Simulation summary

When NaBeSb (P63/mmc) is calculated with Boltzmann equation in r²SCAN, the relative coherence contribution to the lattice thermal conductivity at room temperature (BTE, r2SCAN) is 0.76 %, the max/min LTC anisotropy at room temperature (DFT-r2SCAN + BTE) is 6.55, the smallest eigenvalue of the κ<sub>L</sub> tensor at room temperature (r2SCAN-BTE) is 1.43 W/m-K, the mean relative phonon linewidth at room temperature (BTE, r2SCAN) is 2.19 % and the r²SCAN-calculated mean κ<sub>ph</sub> at room temperature is 6.7 W/m-K.
When calcite-type gallium orthoborate is calculated with Boltzmann equation in r²SCAN, the relative coherence contribution to the lattice thermal conductivity at room temperature (BTE, r2SCAN) is 2.10 %, the max/min LTC anisotropy at room temperature (DFT-r2SCAN + BTE) is 1.04, the smallest eigenvalue of the κ<sub>L</sub> tensor at room temperature (r2SCAN-BTE) is 16.91 W/m-K, the mean relative phonon linewidth at room temperature (BTE, r2SCAN) is 1.09 % and the r²SCAN-calculated mean κ<sub>ph</sub> at room temperature is 17.1 W/m-K.
We ran Boltzmann equation in r²SCAN on BeCdSn<sub>2</sub>As<sub>4</sub> (I-4, tetragonal) and found that its relative coherence contribution to the lattice thermal conductivity at room temperature (BTE, r2SCAN) is 0.38 %, its max/min LTC anisotropy at room temperature (DFT-r2SCAN + BTE) is 1.17, its smallest eigenvalue of the κ<sub>L</sub> tensor at room temperature (r2SCAN-BTE) is 11.03 W/m-K, its mean relative phonon linewidth at room temperature (BTE, r2SCAN) is 0.54 % and its r²SCAN-calculated mean κ<sub>ph</sub> at room temperature is 12.3 W/m-K.
We ran Boltzmann equation in r²SCAN+D4 on SiTeS (P2<sub>1</sub>/c, monoclinic) and found that its relative coherence contribution to the lattice thermal conductivity at room temperature (BTE, r2SCAN) is 3.10 %, its average lattice thermal conductivity at room temperature from the Boltzmann transport equation with r2SCAN is 1.82 W/m-K, its r2SCAN+vdW average phonon linewidth-to-frequency ratio at room temperature is 1.3 %, its smallest eigenvalue of the κ<sub>L</sub> tensor at room temperature (r2SCAN-BTE) is 0.67 W/m-K and its κ<sub>L</sub>,max/κ<sub>L</sub>,min (r2SCAN+vdW, 300 K) is 4.65.